Relaxed structures from a DFT study of Zn on Si's site next to interstitial Cr in Si (Fd-3m)

They can include metastable forms and reference structures, such as a clean host or a free molecule. Learned potentials proposed many of the starting structures, and made any amorphous part.

A periodic cell (CrSi215Zn, charge -1, net moment 5 μB), relaxed in HSE06:
217
Lattice="16.3327 0 0 0 0 16.3327 0 -16.3327 0" pbc="T T T"
Si 0.686 -15.658 0.686
Si 6.151 -15.627 0.655
Si 11.57 -15.649 0.677
Si 3.41 -12.939 0.688
Si 8.85 -12.929 0.677
Si 14.293 -12.931 0.68
Si 0.681 -10.211 0.68
Si 6.126 -10.209 0.681
Si 11.569 -10.206 0.68
Si 3.408 -7.497 0.665
Si 8.842 -7.48 0.686
Si 14.288 -7.485 0.68
Si 0.669 -4.759 0.665
Si 6.101 -4.766 0.684
Si 11.561 -4.757 0.688
Si 3.401 -2.065 0.684
Si 8.872 -2.016 0.655
Si 14.29 -2.041 0.681
Si 4.769 -14.308 2.044
Si 10.233 -14.267 2.044
Si 15.654 -14.292 2.041
Si 2.043 -11.572 2.04
Si 7.486 -11.573 2.042
Si 12.937 -11.562 2.039
Si 15.64 -8.859 2.038
Si 4.764 -8.847 2.043
Si 10.207 -8.845 2.041
Si 1.983 -6.184 2.004
Si 7.485 -6.11 2.043
Si 12.927 -6.124 2.04
Si 4.756 -3.41 2.035
Si 10.191 -3.398 2.044
Si 15.652 -3.402 2.043
Si 2.057 -0.682 2.043
Si 12.926 -0.681 2.042
Si 7.562 -0.605 1.966
Si 3.336 -4.831 3.317
Zn 6.243 -1.924 3.284
Si 3.401 -15.656 3.426
Si 14.29 -15.653 3.402
Si 8.873 -15.627 3.376
Si 0.673 -12.923 3.404
Si 6.126 -12.939 3.402
Si 11.585 -12.914 3.4
Si 3.404 -10.211 3.402
Si 8.846 -10.209 3.402
Si 14.289 -10.21 3.403
Si 0.655 -7.511 3.408
Si 6.129 -7.48 3.398
Si 11.576 -7.494 3.404
Si 8.844 -4.766 3.426
Si 14.288 -4.763 3.402
Si 0.686 -2.038 3.398
Si 11.561 -2.041 3.402
Cr 4.811 -3.355 4.716
Si 2.036 -14.281 4.755
Si 7.483 -14.308 4.759
Si 12.927 -14.293 4.764
Si 4.765 -11.574 4.762
Si 10.207 -11.572 4.764
Si 15.647 -11.566 4.763
Si 2.042 -8.851 4.764
Si 12.933 -8.852 4.763
Si 7.484 -8.847 4.763
Si 4.764 -6.128 4.764
Si 10.218 -6.13 4.755
Si 15.648 -6.125 4.764
Si 2.038 -3.403 4.764
Si 7.492 -3.41 4.771
Si 12.925 -3.401 4.762
Si 4.756 -0.674 4.771
Si 10.191 -0.683 4.759
Si 15.652 -0.682 4.763
Si 6.101 -15.656 6.126
Si 11.561 -15.659 6.118
Si 0.669 -15.637 6.12
Si 3.402 -12.932 6.125
Si 8.84 -12.939 6.118
Si 14.287 -12.929 6.124
Si 0.68 -10.21 6.126
Si 6.125 -10.211 6.124
Si 11.57 -10.213 6.124
Si 3.402 -7.484 6.125
Si 8.862 -7.497 6.12
Si 14.289 -7.487 6.126
Si 0.682 -4.764 6.125
Si 11.567 -4.764 6.125
Si 8.844 -2.065 6.126
Si 14.288 -2.041 6.124
Si 6.21 -4.831 6.192
Si 3.335 -1.956 6.192
Si 4.773 -14.281 7.491
Si 10.205 -14.295 7.482
Si 15.645 -14.285 7.487
Si 2.042 -11.571 7.485
Si 7.487 -11.572 7.485
Si 12.928 -11.571 7.486
Si 4.763 -8.851 7.486
Si 10.214 -8.854 7.487
Si 15.652 -8.847 7.486
Si 7.523 -6.184 7.545
Si 2.041 -6.126 7.487
Si 12.928 -6.124 7.485
Si 4.764 -3.403 7.489
Si 10.218 -3.394 7.491
Si 15.648 -3.403 7.486
Si 7.485 -0.682 7.471
Si 12.927 -0.68 7.485
Si 1.983 -0.643 7.545
Si 8.842 -15.658 8.841
Si 14.288 -15.652 8.846
Si 0.68 -12.929 8.847
Si 11.566 -12.933 8.844
Si 3.401 -10.21 8.848
Si 8.847 -10.211 8.846
Si 14.29 -10.209 8.847
Si 0.679 -7.487 8.848
Si 11.57 -7.486 8.847
Si 3.402 -4.764 8.845
Si 14.289 -4.765 8.848
Si 6.129 -2.038 8.841
Si 3.408 -15.637 8.858
Si 6.123 -12.923 8.855
Si 6.12 -7.511 8.872
Si 8.862 -4.759 8.858
Si 0.655 -2.047 8.872
Si 11.576 -2.044 8.854
Si 2.04 -14.285 10.215
Si 7.486 -14.292 10.206
Si 12.928 -14.291 10.207
Si 4.764 -11.566 10.213
Si 10.209 -11.571 10.207
Si 15.652 -11.569 10.208
Si 7.489 -8.859 10.22
Si 2.042 -8.847 10.208
Si 12.93 -8.847 10.208
Si 4.763 -6.125 10.212
Si 10.214 -6.126 10.215
Si 15.652 -6.125 10.208
Si 2.042 -3.403 10.212
Si 7.484 -3.402 10.208
Si 12.933 -3.403 10.213
Si 4.764 -0.682 10.208
Si 10.207 -0.681 10.206
Si 15.64 -0.677 10.22
Si 0.681 -15.652 11.572
Si 6.126 -15.653 11.57
Si 11.569 -15.652 11.567
Si 3.403 -12.929 11.574
Si 8.847 -12.931 11.567
Si 14.291 -12.931 11.569
Si 0.681 -10.209 11.57
Si 6.124 -10.21 11.571
Si 11.568 -10.208 11.569
Si 3.401 -7.487 11.571
Si 8.847 -7.485 11.572
Si 14.29 -7.486 11.57
Si 0.68 -4.765 11.571
Si 6.125 -4.763 11.572
Si 11.57 -4.763 11.573
Si 3.404 -2.041 11.572
Si 8.846 -2.041 11.57
Si 14.289 -2.043 11.571
Si 4.764 -14.293 12.933
Si 10.208 -14.291 12.928
Si 15.654 -14.291 12.932
Si 2.041 -11.571 12.932
Si 7.488 -11.562 12.923
Si 12.93 -11.569 12.93
Si 4.764 -8.852 12.927
Si 10.209 -8.846 12.932
Si 15.652 -8.847 12.93
Si 2.042 -6.124 12.932
Si 7.487 -6.124 12.933
Si 12.928 -6.125 12.932
Si 4.765 -3.401 12.935
Si 10.207 -3.403 12.933
Si 15.647 -3.403 12.927
Si 2.043 -0.68 12.933
Si 7.486 -0.681 12.934
Si 12.937 -0.679 12.923
Si 3.41 -15.659 14.3
Si 14.293 -15.652 14.291
Si 8.85 -15.649 14.29
Si 0.684 -12.933 14.294
Si 6.127 -12.914 14.275
Si 11.569 -12.93 14.291
Si 3.403 -10.213 14.29
Si 8.847 -10.206 14.291
Si 14.291 -10.208 14.292
Si 0.68 -7.486 14.29
Si 6.123 -7.494 14.284
Si 11.566 -7.483 14.294
Si 3.402 -4.764 14.293
Si 8.84 -4.757 14.299
Si 14.287 -4.763 14.29
Si 0.673 -2.044 14.284
Si 6.126 -2.041 14.299
Si 11.585 -2.039 14.275
Si 7.483 -14.267 15.627
Si 2.04 -8.854 15.646
Si 4.773 -6.13 15.642
Si 15.645 -6.126 15.646
Si 2.036 -3.394 15.642
Si 10.233 -0.684 15.627
Si 2.045 -14.295 15.655
Si 12.932 -14.291 15.652
Si 4.764 -11.572 15.653
Si 10.208 -11.567 15.652
Si 15.653 -11.571 15.651
Si 7.486 -8.845 15.653
Si 12.928 -8.846 15.651
Si 10.205 -6.121 15.655
Si 7.483 -3.398 15.669
Si 12.927 -3.403 15.653
Si 4.769 -0.683 15.669
Si 15.654 -0.681 15.653

A periodic cell (CrSi215Zn, net moment 4 μB), relaxed in HSE06:
217
Lattice="16.3327 0 0 0 0 16.3327 0 -16.3327 0" pbc="T T T"
Si 6.098 -4.795 0.643
Si 3.372 -2.068 0.643
Si 0.692 -15.659 0.692
Si 11.582 -15.659 0.664
Si 6.145 -15.641 0.659
Si 3.406 -12.936 0.683
Si 8.841 -12.917 0.664
Si 14.297 -12.93 0.682
Si 0.68 -10.212 0.68
Si 6.123 -10.209 0.685
Si 11.569 -10.202 0.682
Si 3.397 -7.491 0.675
Si 8.84 -7.474 0.692
Si 14.287 -7.487 0.68
Si 0.675 -4.769 0.675
Si 11.563 -4.761 0.683
Si 8.858 -2.021 0.659
Si 14.29 -2.044 0.685
Si 4.664 -3.503 1.95
Si 4.771 -14.307 2.031
Si 15.657 -14.294 2.043
Si 10.27 -14.229 2
Si 2.043 -11.572 2.041
Si 7.487 -11.571 2.046
Si 12.942 -11.557 2.038
Si 15.642 -8.857 2.038
Si 4.762 -8.844 2.041
Si 10.205 -8.842 2.043
Si 2.009 -6.158 2.039
Si 7.471 -6.105 2.044
Si 12.927 -6.123 2.041
Si 10.192 -3.396 2.031
Si 15.655 -3.405 2.041
Si 2.061 -0.695 2.043
Si 7.508 -0.658 1.996
Si 12.928 -0.68 2.046
Zn 6.015 -2.152 3.198
Si 8.91 -15.589 3.313
Si 3.436 -15.674 3.413
Si 14.294 -15.654 3.404
Si 0.686 -12.934 3.404
Si 6.117 -12.941 3.397
Si 11.594 -12.905 3.409
Si 3.403 -10.208 3.401
Si 8.845 -10.205 3.404
Si 14.292 -10.207 3.404
Si 0.66 -7.506 3.4
Si 6.121 -7.479 3.402
Si 11.565 -7.48 3.404
Si 3.364 -4.803 3.376
Si 14.291 -4.764 3.401
Si 8.826 -4.73 3.413
Si 0.688 -2.045 3.402
Si 11.558 -2.049 3.397
Cr 7.392 -0.774 4.691
Si 2.053 -14.304 4.755
Si 7.49 -14.294 4.762
Si 12.932 -14.294 4.765
Si 4.767 -11.568 4.762
Si 10.206 -11.567 4.765
Si 15.654 -11.571 4.763
Si 2.041 -8.847 4.763
Si 7.484 -8.841 4.761
Si 12.928 -8.845 4.763
Si 4.76 -6.112 4.756
Si 10.195 -6.113 4.754
Si 15.652 -6.125 4.763
Si 2.055 -3.407 4.755
Si 7.502 -3.379 4.829
Si 12.931 -3.399 4.762
Si 4.787 -0.664 4.829
Si 10.205 -0.676 4.762
Si 15.658 -0.683 4.761
Si 0.687 -15.655 6.122
Si 11.562 -15.648 6.133
Si 3.391 -12.918 6.117
Si 8.851 -12.937 6.133
Si 14.293 -12.931 6.126
Si 0.679 -10.206 6.124
Si 6.125 -10.204 6.123
Si 11.568 -10.206 6.126
Si 3.406 -7.48 6.12
Si 8.845 -7.479 6.122
Si 14.293 -7.488 6.124
Si 0.687 -4.76 6.12
Si 6.123 -4.754 6.132
Si 11.581 -4.775 6.117
Si 3.413 -2.043 6.132
Si 14.295 -2.041 6.123
Si 6.063 -15.585 6.232
Si 8.914 -2.104 6.232
Si 10.21 -14.289 7.499
Si 15.659 -14.291 7.482
Si 2.036 -11.563 7.487
Si 7.487 -11.563 7.484
Si 12.932 -11.568 7.485
Si 4.763 -8.844 7.484
Si 10.209 -8.84 7.482
Si 15.652 -8.847 7.486
Si 2.041 -6.126 7.484
Si 7.479 -6.125 7.484
Si 12.936 -6.13 7.487
Si 4.758 -3.409 7.497
Si 15.656 -3.404 7.484
Si 2.042 -0.687 7.484
Si 7.486 -0.681 7.535
Si 12.937 -0.679 7.484
Si 4.73 -14.213 7.556
Si 10.286 -3.437 7.556
Si 14.297 -15.648 8.844
Si 0.681 -12.929 8.847
Si 3.403 -10.205 8.845
Si 8.851 -10.202 8.844
Si 14.292 -10.208 8.848
Si 0.68 -7.486 8.845
Si 6.125 -7.486 8.848
Si 11.57 -7.486 8.847
Si 14.295 -4.764 8.845
Si 0.681 -2.042 8.848
Si 3.395 -15.658 8.857
Si 8.856 -15.643 8.87
Si 6.138 -12.895 8.882
Si 11.574 -12.925 8.852
Si 3.398 -4.769 8.854
Si 8.841 -4.772 8.857
Si 6.113 -2.053 8.865
Si 11.604 -2.029 8.882
Si 2.038 -14.289 10.212
Si 7.487 -14.284 10.225
Si 12.935 -14.29 10.208
Si 4.759 -11.552 10.224
Si 10.209 -11.564 10.208
Si 15.653 -11.569 10.209
Si 2.04 -8.847 10.206
Si 7.487 -8.844 10.206
Si 12.931 -8.847 10.209
Si 4.763 -6.128 10.211
Si 10.211 -6.128 10.212
Si 15.652 -6.127 10.206
Si 2.038 -3.404 10.21
Si 7.488 -3.405 10.219
Si 12.947 -3.407 10.224
Si 4.761 -0.678 10.219
Si 10.215 -0.68 10.225
Si 15.655 -0.68 10.205
Si 0.681 -15.653 11.57
Si 6.124 -15.65 11.577
Si 11.579 -15.647 11.575
Si 3.403 -12.93 11.572
Si 8.853 -12.921 11.575
Si 14.294 -12.929 11.571
Si 0.681 -10.209 11.57
Si 6.127 -10.199 11.569
Si 11.57 -10.205 11.571
Si 3.401 -7.49 11.568
Si 8.847 -7.486 11.57
Si 14.29 -7.485 11.57
Si 0.677 -4.766 11.568
Si 6.123 -4.768 11.574
Si 11.569 -4.764 11.572
Si 3.398 -2.044 11.574
Si 8.849 -2.042 11.577
Si 14.301 -2.039 11.569
Si 4.761 -14.289 12.935
Si 10.213 -14.286 12.931
Si 15.656 -14.291 12.931
Si 2.04 -11.572 12.932
Si 7.487 -11.556 12.927
Si 12.932 -11.568 12.93
Si 4.761 -8.855 12.925
Si 10.208 -8.844 12.931
Si 15.652 -8.847 12.93
Si 2.038 -6.128 12.925
Si 7.486 -6.128 12.933
Si 12.928 -6.126 12.932
Si 4.762 -3.405 12.932
Si 10.21 -3.405 12.935
Si 15.644 -3.406 12.925
Si 2.039 -0.681 12.933
Si 7.486 -0.681 12.934
Si 12.944 -0.68 12.927
Si 3.406 -15.658 14.297
Si 14.3 -15.652 14.293
Si 8.852 -15.648 14.286
Si 0.683 -12.934 14.294
Si 6.126 -12.916 14.279
Si 11.572 -12.927 14.293
Si 3.402 -10.213 14.291
Si 8.847 -10.199 14.293
Si 14.291 -10.208 14.292
Si 0.679 -7.487 14.291
Si 6.123 -7.505 14.276
Si 11.566 -7.483 14.294
Si 3.397 -4.77 14.285
Si 8.841 -4.76 14.297
Si 14.287 -4.765 14.291
Si 0.661 -2.044 14.276
Si 6.123 -2.043 14.293
Si 11.583 -2.04 14.279
Si 7.483 -14.278 15.63
Si 12.94 -14.288 15.648
Si 10.211 -11.559 15.648
Si 2.039 -8.852 15.65
Si 4.761 -6.154 15.622
Si 15.647 -6.128 15.65
Si 2.012 -3.406 15.622
Si 10.221 -0.684 15.63
Si 2.044 -14.296 15.655
Si 4.764 -11.571 15.654
Si 15.654 -11.571 15.651
Si 7.485 -8.843 15.659
Si 12.928 -8.846 15.651
Si 10.203 -6.123 15.655
Si 7.478 -3.402 15.659
Si 12.929 -3.402 15.654
Si 4.764 -0.688 15.659
Si 15.656 -0.682 15.659

A periodic cell (CrSi215Zn, charge +1, net moment 3 μB), relaxed in HSE06:
217
Lattice="16.3327 0 0 0 0 16.3327 0 -16.3327 0" pbc="T T T"
Si 0.682 -15.65 0.674
Si 6.141 -15.657 0.664
Si 11.568 -15.654 0.681
Si 3.405 -12.929 0.668
Si 8.851 -12.93 0.68
Si 14.293 -12.929 0.674
Si 0.682 -10.206 0.668
Si 6.128 -10.207 0.677
Si 11.565 -10.205 0.674
Si 3.404 -7.482 0.677
Si 8.847 -7.485 0.68
Si 14.286 -7.47 0.664
Si 0.681 -4.76 0.68
Si 6.125 -4.764 0.68
Si 11.566 -4.765 0.684
Si 3.405 -2.046 0.674
Si 8.846 -2.045 0.684
Si 14.29 -2.043 0.681
Si 4.8 -14.276 2.006
Si 10.211 -14.292 2.043
Si 15.642 -14.302 2.037
Si 2.055 -11.556 2.032
Si 7.493 -11.564 2.039
Si 12.921 -11.578 2.03
Si 4.772 -8.839 2.033
Si 10.21 -8.845 2.04
Si 15.667 -8.811 2.006
Si 2.047 -6.118 2.039
Si 7.488 -6.123 2.041
Si 12.931 -6.121 2.043
Si 4.766 -3.401 2.04
Si 10.208 -3.403 2.045
Si 15.651 -3.399 2.043
Si 2.033 -0.69 2.03
Si 7.49 -0.68 2.043
Si 12.925 -0.686 2.039
Si 3.481 -15.691 3.324
Si 14.253 -10.13 3.324
Si 8.852 -15.653 3.404
Si 14.285 -15.658 3.399
Si 0.683 -12.928 3.375
Si 6.137 -12.929 3.4
Si 11.573 -12.933 3.41
Si 3.412 -10.199 3.393
Si 8.854 -10.207 3.401
Si 0.682 -7.474 3.4
Si 6.128 -7.482 3.402
Si 11.565 -7.48 3.4
Si 3.404 -4.757 3.401
Si 8.847 -4.764 3.404
Si 14.29 -4.759 3.404
Si 0.677 -2.038 3.41
Si 6.131 -2.046 3.4
Si 11.568 -2.042 3.407
Si 2.136 -14.338 4.67
Si 15.605 -11.475 4.67
Si 7.493 -14.29 4.764
Si 12.944 -14.298 4.771
Si 4.773 -11.556 4.75
Si 10.211 -11.571 4.766
Si 2.055 -8.838 4.75
Si 7.493 -8.844 4.758
Si 12.921 -8.835 4.772
Si 4.766 -6.118 4.758
Si 10.209 -6.121 4.765
Si 15.653 -6.118 4.764
Si 2.04 -3.399 4.766
Si 7.489 -3.402 4.765
Si 12.934 -3.396 4.769
Si 4.776 -0.69 4.772
Si 10.215 -0.677 4.769
Si 15.646 -0.667 4.771
Si 6.132 -15.65 6.123
Si 11.578 -15.657 6.142
Si 0.748 -15.641 6.057
Si 3.43 -12.928 6.122
Si 8.852 -12.932 6.127
Si 14.302 -12.862 6.057
Si 0.683 -10.181 6.122
Si 6.137 -10.206 6.123
Si 11.573 -10.216 6.128
Si 3.405 -7.474 6.123
Si 8.851 -7.486 6.125
Si 14.293 -7.479 6.123
Si 0.678 -4.759 6.127
Si 6.125 -4.76 6.125
Si 11.57 -4.762 6.127
Si 3.395 -2.038 6.128
Si 8.849 -2.041 6.127
Si 14.286 -2.033 6.142
Cr 0.568 -13.042 6.237
Si 4.768 -14.302 7.496
Si 10.209 -14.295 7.489
Si 7.493 -11.569 7.485
Si 12.944 -11.576 7.492
Si 2.136 -11.475 7.533
Si 4.8 -8.811 7.471
Si 10.211 -8.848 7.487
Si 15.642 -8.843 7.496
Si 2.042 -6.118 7.485
Si 7.489 -6.122 7.483
Si 12.929 -6.124 7.489
Si 4.762 -3.399 7.487
Si 10.187 -3.424 7.489
Si 15.649 -3.402 7.489
Si 2.035 -0.667 7.492
Si 7.487 -0.682 7.489
Si 12.883 -0.728 7.514
Zn 15.486 -14.458 7.652
Si 0.748 -12.863 8.836
Si 6.132 -12.929 8.845
Si 8.852 -10.21 8.848
Si 0.682 -7.479 8.845
Si 11.568 -7.486 8.848
Si 3.401 -4.759 8.848
Si 6.125 -2.043 8.848
Si 3.406 -15.658 8.853
Si 8.848 -15.656 8.851
Si 11.578 -12.947 8.852
Si 14.285 -10.205 8.853
Si 3.481 -10.13 8.885
Si 6.141 -7.47 8.852
Si 8.837 -4.774 8.852
Si 14.287 -4.763 8.851
Si 11.531 -2.08 8.857
Si 0.664 -2.033 8.852
Si 14.171 -15.773 8.967
Si 2.035 -14.298 10.194
Si 7.487 -14.295 10.209
Si 4.776 -11.578 10.217
Si 10.215 -11.574 10.204
Si 15.646 -11.576 10.194
Si 2.033 -8.835 10.217
Si 7.49 -8.848 10.207
Si 12.925 -8.845 10.213
Si 4.763 -6.121 10.207
Si 10.204 -6.13 10.211
Si 15.649 -6.124 10.209
Si 2.036 -3.396 10.204
Si 7.481 -3.407 10.211
Si 12.921 -3.414 10.217
Si 4.766 -0.686 10.213
Si 10.197 -0.69 10.217
Si 12.883 -14.319 10.256
Si 15.624 -0.728 10.256
Si 0.664 -15.657 11.56
Si 6.125 -15.654 11.57
Si 11.531 -15.663 11.607
Si 3.395 -12.933 11.565
Si 8.849 -12.932 11.568
Si 14.286 -12.947 11.56
Si 0.677 -10.216 11.565
Si 6.131 -10.205 11.573
Si 11.568 -10.212 11.57
Si 3.405 -7.48 11.573
Si 8.846 -7.49 11.572
Si 14.29 -7.486 11.57
Si 0.679 -4.762 11.568
Si 6.121 -4.765 11.572
Si 11.563 -4.773 11.575
Si 14.281 -2.08 11.607
Si 3.398 -2.042 11.57
Si 8.838 -2.048 11.575
Si 4.762 -14.292 12.927
Si 15.649 -14.295 12.929
Si 2.04 -11.571 12.927
Si 7.489 -11.57 12.929
Si 12.934 -11.574 12.923
Si 10.208 -8.851 12.93
Si 4.766 -8.845 12.928
Si 15.651 -8.848 12.927
Si 2.041 -6.121 12.929
Si 7.485 -6.126 12.93
Si 12.927 -6.13 12.934
Si 4.76 -3.403 12.93
Si 10.205 -3.406 12.933
Si 2.036 -0.677 12.923
Si 7.481 -0.683 12.934
Si 12.921 -0.69 12.941
Si 10.187 -14.294 12.951
Si 15.649 -3.424 12.951
Si 3.401 -15.653 14.286
Si 8.837 -15.657 14.301
Si 14.287 -15.656 14.29
Si 0.678 -12.932 14.286
Si 6.125 -12.93 14.287
Si 11.57 -12.932 14.289
Si 3.404 -10.207 14.284
Si 8.847 -10.209 14.291
Si 14.29 -10.21 14.286
Si 0.681 -7.486 14.287
Si 6.125 -7.485 14.291
Si 11.566 -7.49 14.292
Si 3.402 -4.764 14.291
Si 8.845 -4.766 14.293
Si 14.286 -4.774 14.301
Si 0.679 -2.041 14.289
Si 6.121 -2.045 14.292
Si 11.563 -2.048 14.3
Si 2.042 -14.29 15.645
Si 7.489 -14.289 15.649
Si 4.766 -11.564 15.645
Si 10.209 -11.57 15.649
Si 15.653 -11.569 15.645
Si 2.047 -8.844 15.645
Si 12.931 -8.848 15.648
Si 15.655 -6.122 15.649
Si 2.041 -3.402 15.649
Si 4.763 -0.68 15.648
Si 12.929 -14.295 15.651
Si 7.488 -8.846 15.65
Si 4.765 -6.123 15.65
Si 10.208 -6.126 15.653
Si 7.485 -3.403 15.653
Si 12.927 -3.407 15.657
Si 10.204 -0.683 15.657
Si 15.649 -0.682 15.651

A periodic cell (CrSi215Zn, charge +1, net moment 3 μB), relaxed in HSE06:
217
Lattice="16.3327 0 0 0 0 16.3327 0 -16.3327 0" pbc="T T T"
Si 6.097 -4.811 0.633
Si 3.355 -2.07 0.633
Si 0.688 -15.658 0.684
Si 6.118 -15.659 0.694
Si 11.581 -15.661 0.671
Si 3.398 -12.928 0.675
Si 8.839 -12.918 0.671
Si 14.295 -12.931 0.681
Si 0.677 -10.213 0.677
Si 6.122 -10.207 0.679
Si 11.568 -10.204 0.681
Si 3.394 -7.497 0.671
Si 8.842 -7.479 0.684
Si 14.286 -7.49 0.677
Si 0.67 -4.773 0.671
Si 11.572 -4.769 0.675
Si 8.84 -2.048 0.694
Si 14.292 -2.045 0.679
Si 4.644 -3.523 1.921
Si 4.758 -14.288 2.035
Si 15.658 -14.293 2.04
Si 10.287 -14.213 2.003
Si 2.041 -11.569 2.04
Si 7.487 -11.562 2.043
Si 12.946 -11.553 2.036
Si 15.642 -8.857 2.036
Si 4.76 -8.846 2.038
Si 10.207 -8.842 2.04
Si 2.004 -6.163 2.031
Si 7.469 -6.116 2.037
Si 12.93 -6.126 2.04
Si 10.212 -3.409 2.035
Si 15.653 -3.406 2.038
Si 2.051 -0.698 2.037
Si 12.937 -0.679 2.043
Si 7.554 -0.613 2.052
Zn 5.958 -2.208 3.236
Si 3.417 -15.659 3.396
Si 14.298 -15.652 3.403
Si 8.941 -15.558 3.355
Si 0.684 -12.931 3.401
Si 6.115 -12.926 3.392
Si 11.605 -12.894 3.418
Si 3.402 -10.207 3.399
Si 8.847 -10.201 3.403
Si 14.294 -10.205 3.405
Si 0.66 -7.507 3.399
Si 6.122 -7.485 3.399
Si 11.568 -7.482 3.401
Si 3.355 -4.811 3.374
Si 14.292 -4.765 3.399
Si 8.84 -4.75 3.396
Si 11.574 -2.052 3.392
Si 0.682 -2.045 3.399
Si 4.759 -6.116 4.746
Si 2.051 -3.407 4.746
Cr 7.374 -0.793 4.651
Si 2.046 -14.299 4.76
Si 7.489 -14.264 4.766
Si 12.943 -14.289 4.765
Si 4.766 -11.562 4.765
Si 10.211 -11.557 4.765
Si 15.657 -11.569 4.764
Si 2.043 -8.845 4.761
Si 7.484 -8.842 4.761
Si 12.931 -8.843 4.764
Si 10.201 -6.121 4.76
Si 15.654 -6.124 4.761
Si 7.554 -3.392 4.831
Si 12.937 -3.401 4.765
Si 10.235 -0.678 4.766
Si 15.658 -0.683 4.761
Si 4.775 -0.613 4.831
Si 0.684 -15.654 6.123
Si 11.579 -15.639 6.138
Si 3.394 -12.918 6.116
Si 8.861 -12.921 6.138
Si 14.299 -12.928 6.13
Si 0.682 -10.205 6.124
Si 6.126 -10.201 6.124
Si 11.572 -10.201 6.13
Si 3.407 -7.479 6.119
Si 8.845 -7.483 6.123
Si 14.295 -7.485 6.124
Si 0.688 -4.76 6.119
Si 11.581 -4.773 6.116
Si 6.118 -4.75 6.118
Si 3.417 -2.048 6.118
Si 14.298 -2.041 6.124
Si 6.078 -15.558 6.219
Si 8.941 -2.089 6.219
Si 10.218 -14.282 7.495
Si 15.66 -14.29 7.487
Si 2.038 -11.563 7.488
Si 7.488 -11.557 7.488
Si 12.934 -11.566 7.486
Si 4.763 -8.842 7.484
Si 10.21 -8.84 7.487
Si 15.653 -8.847 7.485
Si 2.041 -6.126 7.481
Si 7.483 -6.121 7.478
Si 12.937 -6.129 7.488
Si 4.758 -3.409 7.489
Si 15.658 -3.404 7.484
Si 2.046 -0.684 7.478
Si 7.489 -0.678 7.513
Si 12.943 -0.679 7.488
Si 4.726 -14.213 7.564
Si 10.287 -3.441 7.564
Si 14.299 -15.647 8.849
Si 0.683 -12.928 8.848
Si 3.404 -10.204 8.845
Si 8.853 -10.201 8.849
Si 14.293 -10.206 8.848
Si 0.681 -7.486 8.843
Si 6.124 -7.482 8.845
Si 11.571 -7.484 8.848
Si 3.398 -4.769 8.849
Si 14.295 -4.763 8.845
Si 0.684 -2.043 8.845
Si 3.394 -15.661 8.859
Si 8.861 -15.639 8.856
Si 6.14 -12.894 8.883
Si 11.578 -12.922 8.855
Si 8.839 -4.773 8.859
Si 6.115 -2.052 8.851
Si 11.605 -2.026 8.883
Si 2.038 -14.289 10.214
Si 7.488 -14.289 10.22
Si 12.934 -14.29 10.211
Si 4.759 -11.553 10.224
Si 10.209 -11.566 10.211
Si 15.653 -11.569 10.208
Si 2.039 -8.848 10.204
Si 7.486 -8.843 10.208
Si 12.931 -8.847 10.208
Si 4.763 -6.126 10.208
Si 10.211 -6.129 10.214
Si 15.652 -6.128 10.204
Si 2.041 -3.404 10.208
Si 7.487 -3.401 10.215
Si 12.946 -3.408 10.224
Si 4.766 -0.679 10.215
Si 10.211 -0.679 10.22
Si 15.657 -0.68 10.208
Si 0.682 -15.653 11.572
Si 6.126 -15.652 11.576
Si 11.572 -15.647 11.576
Si 3.404 -12.931 11.573
Si 8.853 -12.928 11.576
Si 14.293 -12.929 11.571
Si 0.681 -10.209 11.568
Si 6.128 -10.205 11.572
Si 11.57 -10.206 11.571
Si 3.4 -7.49 11.564
Si 8.846 -7.485 11.572
Si 14.291 -7.486 11.568
Si 0.677 -4.767 11.564
Si 6.122 -4.765 11.57
Si 11.568 -4.763 11.573
Si 3.402 -2.045 11.57
Si 8.847 -2.041 11.576
Si 14.294 -2.039 11.572
Si 4.763 -14.293 12.935
Si 10.21 -14.29 12.937
Si 15.653 -14.292 12.93
Si 2.039 -11.573 12.929
Si 7.486 -11.569 12.934
Si 12.931 -11.569 12.93
Si 4.759 -8.857 12.92
Si 10.207 -8.847 12.93
Si 15.65 -8.849 12.928
Si 2.036 -6.131 12.921
Si 7.484 -6.124 12.932
Si 12.927 -6.128 12.929
Si 4.76 -3.406 12.931
Si 10.207 -3.404 12.935
Si 15.642 -3.408 12.92
Si 2.043 -0.683 12.932
Si 7.484 -0.683 12.935
Si 12.931 -0.68 12.934
Si 3.407 -15.657 14.297
Si 8.845 -15.654 14.294
Si 14.295 -15.653 14.292
Si 0.681 -12.934 14.29
Si 6.124 -12.931 14.294
Si 11.571 -12.928 14.293
Si 3.4 -10.213 14.287
Si 8.846 -10.205 14.292
Si 14.291 -10.209 14.291
Si 0.678 -7.489 14.288
Si 6.122 -7.507 14.27
Si 11.566 -7.486 14.291
Si 3.394 -4.773 14.28
Si 8.842 -4.76 14.297
Si 14.286 -4.767 14.287
Si 0.66 -2.045 14.27
Si 6.122 -2.045 14.292
Si 11.568 -2.043 14.294
Si 12.937 -14.288 15.648
Si 10.211 -11.563 15.648
Si 15.652 -11.573 15.649
Si 2.036 -8.856 15.646
Si 12.927 -8.848 15.649
Si 4.754 -6.163 15.614
Si 15.643 -6.131 15.646
Si 2.004 -3.413 15.614
Si 2.041 -14.295 15.651
Si 7.483 -14.299 15.656
Si 4.763 -11.569 15.651
Si 7.484 -8.845 15.653
Si 10.204 -6.126 15.651
Si 7.469 -3.407 15.661
Si 12.93 -3.404 15.651
Si 4.759 -0.698 15.661
Si 10.201 -0.684 15.656
Si 15.654 -0.683 15.653
